Computed values

## the aqueous equilibrium [Ru(NH3)4(H2O)2]²⁺ + NH3 ⇌ [Ru(NH3)5(H2O)]²⁺ + H2O
ωB97M-V/SMD//B3LYP-D4 with 12 explicit outer waters results
remark: this method missed its lab check; the method's mean absolute error on like measurements is 1.8 log units
log10 of the association constant at 25 °C: 5.6
standard Gibbs free energy of reaction at 25 °C: -32.2 kJ mol⁻¹

## Au (space group Fm-3m), free-standing 0.73 nm diameter [110] nanowire, 7 atoms per repeat
r2SCAN results
electronic density of states at the Fermi energy, N(E_F): 0.257 states/(eV atom)

## stack of α-In2Se3 (fourfold side down), α-In2Se3 (fourfold side up) and α-In2Se3 (fourfold side down) (bottom to top) in AbBcA CaBbC AbBcA stacking, stacking written from the bottom layer up, anion sites capitalized
LDA results
remark: not checked against measurements
lattice parameter fixed to that of the isolated monolayer: 3.982 Å
ΔV (top vacuum − bottom vacuum): -1265.8 mV
out-of-plane 2D polarization (positive upward): -11.208 pC/m

## amorphous Si₃N₄ with surface densities of 4.3 NH₂ and 4.3 NH per nm², reaction N-H* + PCl3 → N-PCl2* + HCl, supercell area 1.16 nm², p_gas = 10 Pa
transition-state theory on HSE06-D3(BJ)//r2SCAN+rVV10 results
remark: r2SCAN+rVV10 missed its lab check on sticking probabilities; its edge-sharing tetrahedra may be unusually reactive; one patch of a glass that a learned potential made; the adsorbed molecule has a nearly broken bond; the slab has a lower form
Arrhenius activation energy of the reaction from the adsorbed state at 250 °C: 0.45 eV
lg(k/s⁻¹) for the reaction starting from the adsorbed state, 250 °C: 8.0

## bilayer SnSe₂ in the antiparallel AbC CbA configuration, with +2% biaxial strain applied, stacking notation starts at the bottom, capitals mark anions
LDA results
remark: not checked against measurements
energy difference relative to the AbC AcB stacking configuration: 138.10 meV per unit cell
van der Waals gap (distance between facing atomic planes): 3.745 Å

## amorphous SiO₂ (densified), one Ne atom
transition-state theory on r2SCAN+rVV10 results
remark: not checked against measurements; the glass is a bond-switching model; uncertain by an order of magnitude or more; a real film may be far more permeable
dilute-gas permeability at 25 °C (log10 of the value in mol/(m s Pa), median of 5 cells): -28.3
dilute-gas permeability at 200 °C (log10 of the value in mol/(m s Pa), median of 5 cells): -23.0
dilute-gas permeability at 400 °C (log10 of the value in mol/(m s Pa), median of 5 cells): -20.3
dilute-gas permeability at 900 °C (log10 of the value in mol/(m s Pa), median of 5 cells): -17.5

## Rh cluster with 2 atoms on Ru(0001), unreacted with the surface
RPBE results
remark: the same calculation in r2SCAN+rVV10 missed its lab check
energy of the heaped or upright form less the flat-lying form: 2.64 eV

## OH⁻-mediated Si–N bond breaking in the Si(NHSiH₃)(NH₂)₂-NHSiH₃ cluster model of silicon nitride in water, extra explicit waters: 3, etchant: 1 M, mechanism: associative, path: alternative to the lowest found
ωB97M-V/SMD//B3LYP-D4 results
remark: this method missed its lab check; ωB97M-V's Si-N barriers are far below those from measured etch rates
Δ‡G at 25 °C (greatest increase from the reactants or any preceding local minimum): 61.7 kJ mol⁻¹

## Mo2 cluster on defective freestanding 1L-MoS₂, with 1 of every 16 top-face S atoms missing, unreacted with the surface
r2SCAN+rVV10 results
remark: this method missed its lab check; only one of the forms has an atom in the vacancy; rests on an intact structure that is metastable against reacting with the surface; the flat form isn't level
energy of the heaped or upright form less the flat-lying form: 2.80 eV

## O vacancy with added H near the interface of SiO2 on 4H-SiC(11-20), at a depth of 0.6 Å in amorphous SiO₂ from interface 1
HISS results
remark: one site in one model; the passivant doesn't stay bonded at the defect; not checked against measurements
passivation reaction energy E_r w.r.t. H₂ molecules, with the Fermi energy at the centre of the 4H-SiC band gap (negative values exothermic): 0.15 eV

## zincblende Ga₀.₇₅Sc₀.₂₅N doped with O on 12.5% of anion sites and compensated by vacancies on 4.17% of cation sites, zero external stress, random alloy modelled by one Ga₃₄Sc₁₂N₄₂O₆ SQS
r2SCAN+rVV10 results
remark: the same calculation in HSE06 missed its lab check
calculated energy gap (counting any defect levels): 1.82 eV

## TaCl₃(OSiH₃)⁻ formation by gas-phase elimination of atomic Cl from TaCl₄(OSiH₃)⁻
ωB97M-V//ωB97X-D3(BJ) results
remark: not checked against measurements; far from the other functionals; spin-contaminated
dissociation energy at 0 K: 4.43 eV

## a-InGaZnO₄ at a low density of 5.53 g/cm³, O atom (neighbours Ga at 1.87 Å (which has 4 O), In at 2.15 Å (5 O), In at 2.19 Å (5 O); 2.86 Å from the defect) at an O vacancy (charge 0; the missing O was bonded to 3 In; nearest metals In at 1.8 Å, In at 2.3 Å, In at 2.3 Å, Ga at 3.6 Å and Zn at 3.6 Å)
LAK on r2SCAN geometries results
remark: such values missed their lab check; a learned potential made the glass; the sign means little, as η is near 1
C_Q(¹⁷O): -3.88 MHz
EFG asymmetry parameter η: 0.86

## amorphous In-Ga-Zn-O (In:Ga:Zn = 1:4:1), Ga atom (bonded to 6 O at 1.91 to 2.16 Å), non-defective cell, melt-quench realization 1
HSE06 on r2SCAN geometries results
remark: such values missed their lab check; a learned potential made the glass
⁷¹Ga quadrupole coupling C_Q (eQV_zz/h): -9.5 MHz

## Pca2₁ Hf₀.₅Zr₀.₅O₂ with 18.8% Dy on cation sites, compensated by vacancies on 4.69% of O sites, cell and ions relaxed to zero stress, single Hf₁₃Zr₁₃Dy₆O₆₁ SQS cell, single-domain state, 1 along the long axis, 3 along P measured from the fluorite phase
r2SCAN results
remark: not checked against measurements; the polar phase is strongly distorted; a more distorted form of the stress-free polar phase is lower; functionals disagree widely
d33,f (clamped film, along c): -0.68 pm/V

## CO adsorbed on bare Pd(111), coverage 0.95 per nm², intact
RPBE results
remark: the same calculation in r2SCAN+rVV10 missed its lab check
adsorption energy E_ads (negative = exothermic): -1.65 eV

## trimethylindium (TMI) on pristine TiN(100), 0.86 intact molecules per nm²
rev-vdW-DF2 results
remark: the same calculation in r2SCAN+rVV10 missed its lab check
adsorption energy E_ads (negative = exothermic): -1.14 eV

## electron-impact cracking of CH₂FCH=CH₂ gas to CH₂FCCH₂⁺ + H + 2e⁻, parent molecule: 3-fluoropropene
CCSD(T)//ωB97X-D3(BJ) results
0 K thermochemical threshold energy: 12.80 eV

## the reaction Mo(PF)F* → MoF* + PF* on Mo(110)
optB88-vdW//rev-vdW-DF2 results
remark: the same calculation in rev-vdW-DF2 missed its lab check
E_a from the adsorbed reactant: 0.86 eV

## gas-phase dissociation GeCl3(NHtBu)⁻ → GeCl3⁻ + NHtBu
ωB97M-V//ωB97X-D3(BJ) results
remark: not checked against measurements
dissociation energy at 0 K: 0.88 eV

## iridium(301) surface (space group Fm3̄m, No. 225), stepped surface with (100) terraces, unreconstructed
r2SCAN+rVV10 on rescaled PBEsol geometries results
remark: not checked against measurements
electron work function: 5.26 eV
observed: Ir (phase not stated): work function = 5.4 eV (value at 0 K, vacuum thermionic emission)

## Heusler Pd2ScAl (space group Fm-3m)
r2SCAN results
remark: not checked against measurements; the lattice has imaginary phonons at 295 K in one or more functionals
Pd p contribution to the projected density of states at the Fermi level: 4 %
Pd d-orbital share of the PDOS at E_F: 29 %

## clean (001) surface of C54-TiSi₂, HfCl4 adsorbed on a full inhibitor layer of 3-hexyne (bound by hexyne → C6H9* + H*; 2.6 per nm²), less one molecule per cell,, supercell area 1.57 nm², p_gas = 10 Pa
transition-state theory on rev-vdW-DF2//r2SCAN+rVV10 results
remark: not checked against measurements; the slab has a lower form; with estimated vibrations
log10 of the equilibrium fractional coverage of the molecular (non-dissociated) precursor state at 250 °C, ignoring its reactions: 0.0

## Co(CO)₃(NO) on Co/Si-terminated CoSi(100) with 6.8 preadsorbed Cl atoms/nm², 1.17 nm² surface supercell
optB88-vdW//rev-vdW-DF2 results
remark: the same calculation in rev-vdW-DF2 missed its lab check on clean surfaces; the surface itself rearranges; a bond is so stretched that an adsorbate may be little more than its pieces; the layer rearranges into a higher form than its reference, and a lower one may exist
E_ads (negative if bound): -1.45 eV